h-boron nitride, V_{N}–Mg_{B} complex, at the measured lattice, charge -1, spin 1/2, about Cs symmetry, nucleus: B with 3 N at 1.43 Å, 2.42 Å from the atom with the most spin by PBEsol on HSE06 geometries -> ¹¹B Fermi contact term A_iso 2.92 MHz, ¹¹B anisotropic hyperfine constant b (A∥ = a + 2b) 3.28 MHz, ¹¹B nuclear quadrupole coupling eQV_zz/h 3.34 MHz, site spin magnetisation (Voronoi-cell integration) 0.045 electrons
rocksalt magnesium oxide, N_{O}–B_{Mg} complex, charge -1, spin 1/2, about Cs symmetry, nucleus: B with 1 N at 1.42 Å, 1 O at 1.50 Å and 1 Mg at 2.38 Å, part of the defect and with the most spin by r²SCAN on HSE06 geometries (remark: this charge is never the stable one; in a test radical the isotropic part was over 25% off the all-electron value) -> ¹¹B Fermi contact term A_iso 796 MHz, ¹¹B anisotropic hyperfine constant b (A∥ = a + 2b) 34.1 MHz
3C-silicon carbide, B_{Si}–B_{C} complex, 3C polytype, charge +1, spin 1/2, about Cs symmetry, nucleus: B with 3 Si at 1.93 to 1.99 Å, part of the defect and with the most spin by r²SCAN on HSE06 geometries (remark: probably depends on the cell's size; in a test radical the isotropic part was over 25% off the all-electron value) -> ¹¹B Fermi contact term A_iso 19.9 MHz, ¹¹B anisotropic hyperfine constant b (A∥ = a + 2b) 17.2 MHz
zircon-type hafnium silicate, B_{Si}–B_{Si} complex, charge -1, spin 1/2, about C1 symmetry, nucleus: B with 4 O at 1.44 to 1.63 Å, part of the defect, 1.63 Å from the atom with the most spin by r²SCAN on HSE06 geometries (remark: this charge is never the stable one; in a test radical the isotropic part was over 25% off the all-electron value) -> ¹¹B Fermi contact term A_iso -15.1 MHz, ¹¹B anisotropic hyperfine constant b (A∥ = a + 2b) 2.10 MHz
wurtzite aluminum nitride, Li_{Al}–B_{Al} complex, charge -1, spin 1/2, about C1 symmetry, nucleus: B with 4 N at 1.60 to 1.67 Å, part of the defect, 1.6 Å from the atom with the most spin by r²SCAN on HSE06 geometries (remark: in a test radical the isotropic part was over 25% off the all-electron value) -> ¹¹B Fermi contact term A_iso -25.6 MHz, ¹¹B anisotropic hyperfine constant b (A∥ = a + 2b) 2.25 MHz
diamond (carbon), B_{C}–Al_{C} complex, charge -1, spin 1/2, about C3v symmetry, nucleus: B with 3 C at 1.54 Å and 1 Al at 1.86 Å, part of the defect and with the most spin by hybrid DFT (HSE06) (remark: in a test radical the isotropic part was over 25% off the all-electron value) -> ¹¹B Fermi contact term A_iso 37.7 MHz, ¹¹B anisotropic hyperfine constant b (A∥ = a + 2b) 42.4 MHz
zinc-blende GaAs [F-43m], B on Ga's site next to Ga on As's site, charge -1, spin 1/2, about Cs symmetry, nucleus: B with 1 Ga at 2.12 Å and 3 As at 2.15 Å, part of the defect, 2.12 Å from the atom with the most spin by DD-PBE0 on HSE06 geometries -> ¹¹B Fermi contact term A_iso -7.59 MHz, ¹¹B anisotropic hyperfine constant b (A∥ = a + 2b) -0.21 MHz, ¹¹B nuclear quadrupole coupling eQV_zz/h -1.23 MHz, site spin magnetisation (Voronoi-cell integration) -0.001 electrons
wurtzite gallium nitride [P6_3mc], P_{N}–B_{Ga} complex, charge +1, spin 1/2, about Cs symmetry, nucleus: B with 3 N at 1.57 to 1.58 Å and 1 P at 2.15 Å, part of the defect, 2.15 Å from the atom with the most spin by DD-PBE0 on HSE06 geometries (remark: this charge is never the stable one) -> ¹¹B Fermi contact term A_iso -19.9 MHz, ¹¹B anisotropic hyperfine constant b (A∥ = a + 2b) 4.41 MHz, ¹¹B nuclear quadrupole coupling eQV_zz/h 2.09 MHz, site spin magnetisation (Voronoi-cell integration) 0.055 electrons
diamond cubic silicon, Se_{Si}–B_{Si} complex, charge 0, spin 1/2, about Cs symmetry, nucleus: B with 3 Si at 2.07 Å and 1 Se at 2.38 Å, part of the defect, 4.1 Å from the atom with the most spin by DD-PBE0 on HSE06 geometries (remark: probably depends on the cell's size) -> ¹¹B Fermi contact term A_iso 7.81 MHz, ¹¹B anisotropic hyperfine constant b (A∥ = a + 2b) 4.72 MHz, ¹¹B nuclear quadrupole coupling eQV_zz/h 2.72 MHz, site spin magnetisation (Voronoi-cell integration) 0.085 electrons